Computed values

monoclinic ordered LaP<sub>0.8</sub>Sb<sub>0.2</sub> (C2/m), V<sub>La</sub><sup>×</sup> (next to 5 P and 1 Sb), 30 atoms per supercell
functional: r²SCAN
density of states within about 0.4 eV of the Fermi level: 0.475 states/eV per atom

orthorhombic Au-Al compound AuAl (Pnma), Zn<sub>Al</sub>, 6.25% Zn doping
functional: HSE
density of states within about 0.4 eV of the Fermi level: 0.206 states/eV per atom

tetragonal Ir-Co-Al compound IrCo<sub>2</sub>Al<sub>3</sub> (P4/mmm), Ir<sub>Al</sub><sup>×</sup> (next to 6 Al and 8 Co), 24 atoms per supercell
functional: GGA-PBEsol
density of states within about 0.4 eV of the Fermi level: 0.531 states/eV per atom
spin polarisation near the Fermi level: 1.69 %
net spin moment of the cell: 3.965 μB
largest spin moment on one atom: 0.522 μB

monoclinic Ta<sub>2</sub>Nb<sub>4</sub>As<sub>3</sub>P<sub>3</sub> (Cm)
functional: mBEEF
density of states within about 0.4 eV of the Fermi level: 0.240 states/eV per atom

monoclinic Au-Ag-In compound Au<sub>3</sub>Ag<sub>2</sub>In<sub>3</sub> (C2/m), Ag<sub>i</sub><sup>×</sup>, 24 atoms per supercell
functional: HSE
density of states within about 0.4 eV of the Fermi level: 0.248 states/eV per atom

rhombohedral Zr<sub>4</sub>P<sub>3</sub>S (R-3m), P<sub>S</sub><sup>×</sup>, 32 atoms per supercell
functional: HSEsol
density of states within about 0.4 eV of the Fermi level: 0.362 states/eV per atom

Ba4LaO5 (I4), N substituting for O (next to 5 Ba and 1 La), 1 in 15
functional: HSE
density of states within about 0.4 eV of the Fermi level: 0.166 states/eV per atom

rhombohedral ordered Hf<sub>0.375</sub>Zr<sub>0.625</sub>N (R-3m), Ta<sub>Zr</sub> (site 3 of 3), substituted fraction x = 1/10
functional: SOGGA
density of states within about 0.4 eV of the Fermi level: 0.312 states/eV per atom

trigonal Sc<sub>3</sub>Si<sub>5</sub> (scandium silicide) (P31m), Si<sub>i</sub><sup>×</sup>, 24 atoms per supercell
functional: r²SCAN+D3(BJ)
remark: doubtful: the average over energy may be far from the value at the Fermi level itself, and can even change the other way
density of states within about 0.4 eV of the Fermi level: 0.376 states/eV per atom

rhombohedral Ni<sub>3</sub>C, Br<sub>C</sub>, substituted fraction x = 1/8
functional: HSE
density of states within about 0.4 eV of the Fermi level: 0.344 states/eV per atom

rhombohedral Mn<sub>2</sub>Co<sub>4</sub>AlGe (manganese cobalt aluminum germanide) (R-3m)
functional: r²SCAN
density of states within about 0.4 eV of the Fermi level: 0.503 states/eV per atom
spin polarisation near the Fermi level: 41.35 %
largest spin moment on one atom: 3.072 μB

TaNb4VN6 (R3), neutral Ta vacancy, 48-atom cell
functional: BEEF-vdW
density of states within about 0.4 eV of the Fermi level: 0.306 states/eV per atom

cubic Pt-Ag compound PtAg<sub>3</sub> (Pm-3m), Ca<sub>Ag</sub>, substituted fraction x = 1/24
functional: GGA-PBEsol
density of states within about 0.4 eV of the Fermi level: 0.296 states/eV per atom

tetragonal Sc<sub>8</sub>GeAs<sub>5</sub> (I-4), Sb<sub>As</sub> (site 1 of 2), substituted fraction x = 1/10
functional: HSE
density of states within about 0.4 eV of the Fermi level: 0.706 states/eV per atom

tetragonal Ti-Ta-Co-Al compound TiTaCo<sub>2</sub>Al<sub>4</sub> (P4mm), Hf<sub>Ta</sub>, substituted fraction x = 1/4
functional: GGA-PBEsol
density of states within about 0.4 eV of the Fermi level: 0.715 states/eV per atom

monoclinic Co-Ni-Cu compound CoNiCu<sub>3</sub> (Cm)
functional: AM05
density of states within about 0.4 eV of the Fermi level: 0.885 states/eV per atom
spin polarisation near the Fermi level: -38.39 %
largest spin moment on one atom: 1.544 μB

trigonal VB<sub>2</sub> (vanadium boride) (P-3m1), F<sub>B</sub>, substituted fraction x = 1/36
functional: r²SCAN+SOC
density of states within about 0.4 eV of the Fermi level: 0.394 states/eV per atom

MnCo3Pt7Ni5 (Imm2), Al substituting for Pt (site 4 of 7), 7.14% Al
functional: GGA-PBEsol
density of states within about 0.4 eV of the Fermi level: 1.299 states/eV per atom
spin polarisation near the Fermi level: -33.39 %
net spin moment of the cell: 27.06 μB
largest spin moment on one atom: 3.117 μB

A15 Nb3Al (Pm-3n), Lu substituting for Nb, 16.7% Lu
functional: HSE
density of states within about 0.4 eV of the Fermi level: 0.821 states/eV per atom

La3HfSb5 (P63/mcm)
functional: r²SCAN
density of states within about 0.4 eV of the Fermi level: 0.283 states/eV per atom

tetragonal V-Ni-Al compound VNi<sub>2</sub>Al (P4/mmm), Al<sub>Ni</sub><sup>×</sup>, 32 atoms per supercell
functional: r²SCAN
density of states within about 0.4 eV of the Fermi level: 0.846 states/eV per atom

orthorhombic W-Ta-Mo-Al compound W<sub>3</sub>TaMo<sub>2</sub>Al<sub>2</sub> (Pmm2)
functional: HSE
density of states within about 0.4 eV of the Fermi level: 0.261 states/eV per atom
shear modulus (Hill average): 141.7 GPa
Young's modulus (Hill average): 357.8 GPa
highest zone-centre vibration of the computed cell: 358.5 cm⁻¹
energy of mixing from W3Mo3Al2 and W3Ta3Al2 in the Pmm2 structure: -27.07 meV/atom
Poisson's ratio (Hill average): 0.262

B8 AlP
functional: HSE
density of states within about 0.4 eV of the Fermi level: 0.123 states/eV per atom

trigonal Ta<sub>3</sub>W<sub>2</sub>Mo<sub>2</sub>P<sub>7</sub> (tantalum tungsten molybdenum phosphide) (P3m1), B<sub>i</sub><sup>×</sup>, 42 atoms per supercell
functional: r²SCAN
density of states within about 0.4 eV of the Fermi level: 0.369 states/eV per atom